We ran rev-vdW-DF2//r2SCAN+rVV10 on NF3 adsorbed on fluorinated β-Ga2O3(010), with 2.9 terminal F and 8.7 bridging F per nm² (coverage 0.73 per nm², intact) (remark: not checked against measurements; the surface is metastable, as it has a lower form) and found that its adsorption energy (negative if bound) is -0.31 eV.
When a Hf atom (bonded to 5 O at 1.94 to 2.35 Å; 1.9 Å from the defect's centre; 1.3 Å into the monoclinic HfO2 from the interface) at an O vacancy (charge -1; spin moment 1 μB; 2.5 Å into the monoclinic HfO2 from the interface) in a stack of (001)-oriented monoclinic HfO₂ on amorphous SiO₂ is calculated with PBEsol ΔSCF on HSE06 geometries (remark: atoms' shifts narrowly missed their lab check; one small model of the interface; the mean of any spin-split line; the frozen core made Hf's shifts 21% too large in test molecules), the core-level Hf 4f binding-energy shift (relative to the same atom without the defect) is -1.48 eV.
When an O atom (bonded to 1 O at 1.45 Å, 1 Zn at 2.06 Å and 2 In at 2.24 to 2.27 Å; 3.5 Å from the defect's centre; 5.2 Å into the amorphous InGaZn4O7 from the interface) at interstitial O (charge 0; 2.5 Å into the amorphous InGaZn4O7 from the interface) in a stack of amorphous InGaZn₄O₇ with an amorphous Al₂O₃ overlayer is calculated with HSE (remark: one small model of the interface; includes a wider rearrangement of the stack; atoms move off their sites), the intrinsic-atomic-orbital (IAO) charge of O (ground state) is -0.54 e.
When a Ga atom (neighbours O at 1.82, 1.90, 1.98 and 2.25 Å; H at 1.67 Å; nearest metal Zn at 2.87 Å; 1.67 Å from the defect) at an O vacancy holding two H (charge 0; as two H on metals; the missing O was bonded to 2 Ga and 1 Zn; nearest metals Ga at 1.8 Å, Zn at 2.0 Å, Zn at 3.0 Å, Zn at 3.1 Å and Ga at 3.2 Å) in amorphous Ga-Zn oxide (Ga:Zn = 1:1) is calculated with r²SCAN (remark: not checked against measurements; a learned potential made the glass; includes a lasting rearrangement of the glass; with the core hole its sign may differ), the initial-state Ga 1s binding-energy shift (relative to its element's mean in the defect-free film) is 0.64 eV and the initial-state Ga 1s binding-energy shift (relative to the same atom without the defect) is 0.42 eV.
We ran RPBE//rev-vdW-DF2 on the CH₂NH₂* → CHNH₂* + H* step on the (001) face of Al/Cu-terminated η2-CuAl, indexed with b < c < a (remark: a much lower path may exist) and found that its activation barrier from the adsorbed reactant is 1.67 eV.
When the band of the wag of NH2 bonded to Al (mixed with the rock of NH2 bonded to Al; the higher in wavenumber of 2 such; one mode per cell) at the reacting site after the step N-H* + HfCl4 → N-HfCl3* + HCl on AlN(101̄0) slab with a single H adsorbed on every top-layer N and a single NH₂ on every top-layer Al (lateral cell size 0.9 nm²) is calculated with r2SCAN+rVV10 (remark: not checked against measurements; noisy force constants; the product may have lower forms), the infrared intensity (per cell, field normal to the surface) is 2.0 km/mol.
We ran RPBE on the rearranged defect that replaces one Si with C in PdSi [#62] (remark: not checked against measurements) and found that its formation energy relative to that of interstitial C next to a vacancy of Si is -0.75 eV.
We ran r2SCAN+rVV10 on the band of the rock of CH3 bonded to Al and Mo (the lower in wavenumber of 2 such; one mode per cell) at the reacting site after the step AlHMe2 → AlMe2* + H* on bare Mo(110) (1.1 nm² cell) (remark: such values missed their lab check in r2SCAN+rVV10; the product may have lower forms) and found that its harmonic wavenumber is 556 cm-1 and its harmonic wavenumber with D in place of H is 415 cm-1.
When an ordered monolayer of the amine C10H6F17N (R-NH2 → RNH2*, R = 1H,1H,2H,2H-perfluorodecyl) on clean monoclinic ZrO₂(001) is calculated with rev-vdW-DF2 (remark: this kind of calculation missed its lab check; at one density or more, includes a rearrangement of the surface), the packing density with the lowest energy per molecule (out of 1.86, 2.48 and 3.73) is 2.48 molecules/nm².
When the reaction O(surface) + H2S(g) → S(surface) + H2O(g) on initially bare α-Al2O3(1-102), after replacing 0.8 O per nm² by S (lateral cell area of 1.22 nm²) is calculated with RPA@PBEsol//r2SCAN+rVV10 (remark: not checked against measurements), the mean reaction energy (from zero up to this coverage) is 0.68 eV.
We ran harmonic transition-state theory on optB88-vdW//rev-vdW-DF2 on the reaction ScCp2Cl* → Sc(cyclo[CCHCHCHCH])CpCl* + H* on Al/Sc-terminated Al3Sc(111) precovered with 15.3 Al per nm² (simulation cell of 2.03 nm² in the surface plane) (remark: the same calculation in rev-vdW-DF2 missed its lab check on clean surfaces' barriers; the surface itself rearranges; may be too fast, as any rise to the separated fragments isn't counted) and found that its log10 of the reaction probability per collision from the gas (300 °C) is -0.9.
When the O atom (of those within 4 Å) whose 1s level changes most at an O vacancy (charge +2) in amorphous indium-zinc oxide (1:1 In:Zn) is calculated with r²SCAN (remark: such values missed their lab check; a learned potential made the glass; some sites aren't minima in HSE06; some sites include a lasting rearrangement of the glass), the size of the quadrupole coupling C_Q of ¹⁷O (mean over 32 sites) is 3.15 MHz, the size of the quadrupole coupling C_Q of ¹⁷O (lowest of 32 sites) is 1.43 MHz, the size of the quadrupole coupling C_Q of ¹⁷O (highest of 32 sites) is 6.99 MHz, the scatter (1σ) of the size of the quadrupole coupling C_Q of ¹⁷O (over 32 sites) is 1.34 MHz, the size of the quadrupole coupling C_Q of ¹⁷O (mean over the 9 sites where it's bonded to 2 In and 2 Zn) is 2.64 MHz and the size of the quadrupole coupling C_Q of ¹⁷O (mean over the 4 sites where it's bonded to 3 In) is 5.44 MHz.
When the ligand transfer F* + AlH(CH3)2 → H* + AlF(CH3)2, which hands H to a top Hf atom (originally bonded to 6 F) on amorphous HfF₄ (lateral cell area of 1.39 nm²) is calculated with ωB97M-V//r2SCAN+rVV10 (remark: not checked against measurements; one site of one small amorphous model), the adsorption energy before reaction (negative if bound) is -1.80 eV, the reaction energy (from the separated reactants to the separated products) is 0.34 eV, the reaction energy (from the separated reactants to the adsorbed products, before desorption) is -1.52 eV and the desorption energy of the gaseous product is 1.86 eV.
We ran r2SCAN+rVV10 on a 6-atom Au cluster on TiN(111) capped by 1 ML F occupying the N sites of the following layer (lowest-energy structure found, unreacted with the surface) (remark: this method missed its lab check; a larger cell may hold a lower, longer shape; an idealized termination) and found that its energy per atom relative to the bulk metal is 1.50 eV and its binding energy per atom against free atoms (positive if bound) is 2.32 eV.
We ran HSE06 on r2SCAN geometries on an O atom (neighbours Ga at 1.80 Å (which has 4 O), Ga at 1.83 Å (4 O); 2.47 Å from the defect) at interstitial H (charge -1; as H on metal; nearest metals Ga at 1.6 Å, Ga at 1.6 Å, Ga at 2.9 Å, Ga at 3.0 Å and Ga at 3.3 Å) in amorphous gallium-zinc oxide (5:1 Ga:Zn) (remark: such values missed their lab check; a learned potential made the glass; usually not the lowest form at this charge; the sign means little, as η is near 1) and found that its quadrupole coupling C_Q of ¹⁷O is 5.15 MHz and its field-gradient asymmetry η is 1.
We ran DD-r2SCAN on the (Vac_{Sb} + Ga_{Sb}) complex in GaSb-I (minimum-energy configuration at every charge state) (remark: not checked against measurements) and found that its relaxation volume (charge -1, Fermi level at the valence band top) is -23.8 Å³, its relaxation volume (charge -1, Fermi level at the conduction band bottom) is -47.0 Å³, its slope of the formation energy with tensile biaxial strain in the (001) plane (charge -1, Fermi level at the valence band top, minimum over orientations) is 55 meV/%, its slope of the formation energy with tensile biaxial strain in the (001) plane (charge -1, Fermi level at the valence band top, maximum over orientations) is 147 meV/%, its slope of the formation energy with tensile strain under uniaxial stress along [110] (charge -1, Fermi level at the valence band top, minimum over orientations) is 11 meV/% and its slope of the formation energy with tensile strain under uniaxial stress along [110] (charge -1, Fermi level at the valence band top, maximum over orientations) is 132 meV/%.
When the band of the symmetric Si-O stretch of O bonded to C and Si (mixed with the Si-C stretch of CH2 bonded to C and Si; one mode per cell) at the reacting site after the step O-H* + Si(nPr)(OMe)3 → O-Si(nPr)(OMe)2* + MeOH on a-SiO₂ terminated by OH at an areal density of 4.1 nm⁻² (lateral cell size 1.5 nm²) is calculated with rev-vdW-DF2 (remark: such values missed their lab check in r2SCAN+rVV10; one small patch, and a learned potential made the glass; the product may have lower forms), the harmonic wavenumber is 779 cm-1.
When a Zn atom (bonded to 4 O; 3.66 Å from the defect) at an O vacancy (charge 0; the missing O was bonded to 2 In and 2 Zn; nearest metals Zn at 1.6 Å, Zn at 1.8 Å, In at 1.8 Å, In at 2.5 Å and Zn at 3.7 Å) in In-Ga-Zn oxide (amorphous, 3:1:1 metal atomic ratio) is calculated with r²SCAN (remark: not checked against measurements; a learned potential made the glass; with the core hole its sign may differ), the initial-state Zn 1s binding-energy shift (relative to its element's mean in the defect-free film) is 0.10 eV and the initial-state Zn 1s binding-energy shift (relative to the same atom without the defect) is 0.10 eV.
When the reaction Ge-Se + NH3 → Ge-NH2 + H-Se of one molecule with one Ge-Se bond in a-GeSe (one typical 2.4 Å bond, attacked Ge coordination: 2 Se + 2 Ge, leaving Se coordination: 2 Ge, angle at leaving Se: 96°) is calculated with r2SCAN on r2SCAN+rVV10 geometries (remark: barely checked against measurements; a learned potential made the glass; other bonds change too; probably about 0.2 eV too low, to judge by coupled cluster on molecules; the highest of 2 saddles; includes the molecule's move from another atom, where it may react more easily; the attacked bond doesn't fully break), the activation barrier (from the molecule's lowest state beside the bond) is 1.86 eV.
We ran r²SCAN on a Ge dangling bond (backed by three Ge) with added OH near the interface of Al2O3 on Ge(001) (0.3 Å into the Ge from interface 1, the upper (001) face of Ge against Al2O3) (remark: one site in one model; includes a wider rearrangement of the stack; the site was built around H, so may be tight; a lower structure may be missing; the passivant also bonds to other atoms; not checked against measurements) and found that its passivation reaction energy (negative if exothermic) exchanging atoms with O2 molecules and H2 molecules (Fermi level at mid-gap of Ge) is -2.49 eV and its passivation reaction energy (negative if exothermic) from H2O, releasing 1/2 H2 (Fermi level at mid-gap of Ge) is -0.01 eV.
We ran RPBE on rescaled rev-vdW-DF2 geometries on diffusion of subsurface H toward the Si-terminated ZrSi₂(021) surface (axes c < a < b, 1.6 H atoms/nm², from its most stable site 2.58 to 5.16 Å deep to that up to 2.58 Å deep) (remark: not checked against measurements) and found that its overall barrier (without zero-point energy) is 0.21 eV.
When the (Vac_{O} + W_{Hf}) complex in baddeleyite-type HfO₂ (charge 0, spin 1, on the O site with 4 Hf at a mean 2.20 Å, about C1 symmetry, nucleus: Hf with 6 O at 2.06 to 2.19 Å, 3.32 Å from the atom with the most spin) is calculated with PBEsol on HSE06 geometries (remark: hardly checked against measurements for such a metal; the isotropic part lacks core polarization), the isotropic ¹⁷⁷Hf hyperfine coupling a is -11.0 MHz and the axial ¹⁷⁷Hf hyperfine coupling b (A∥ = a + 2b) is -0.84 MHz.
We ran LAK with a full core hole on r2SCAN geometries on an O atom (neighbours Zn at 1.94 Å (which has 4 O), Zn at 1.97 Å (3 O), Zn at 2.07 Å (4 O), Zn at 2.17 Å (5 O); 2.73 Å from the defect) at an O vacancy (charge +2; the missing O was bonded to 1 In and 3 Zn; nearest metals Zn at 2.0 Å, Zn at 2.2 Å, In at 2.4 Å, Zn at 2.7 Å and Zn at 3.3 Å) in amorphous In-Zn oxide (In:Zn = 1:2) (1 eV broadening, energy scale calibrated to ZnO's measured peak) (remark: such values missed their lab check; a learned potential made the glass; includes a lasting rearrangement of the glass) and found that its onset of the O K-edge absorption (where the cross-section reaches 0.25 Mb) is 531.10 eV, its centroid of the O K-edge absorption (over 528 to 548 eV) is 538.25 eV, its peak energy of the O K-edge absorption (1st of 3 peaks) is 533.1 eV, its peak energy of the O K-edge absorption (2nd of 3 peaks) is 537.5 eV and its peak energy of the O K-edge absorption (3rd of 3 peaks) is 540.9 eV.
When the Au_{Ge} defect in alpha-Ge (at the measured lattice, charge -2, spin 1/2, about Cs symmetry, nucleus: Ge with 4 Ge at 2.45 to 2.46 Å, 6.03 Å from the atom with the most spin, mean of 2 alike) is calculated with HSE (remark: sensitive to the k-mesh; the isotropic part lacks core polarization), the principal ⁷³Ge hyperfine value (smallest in size) is -14.2 MHz, the principal ⁷³Ge hyperfine value (middle in size) is -14.7 MHz and the principal ⁷³Ge hyperfine value (largest in size) is -20.3 MHz.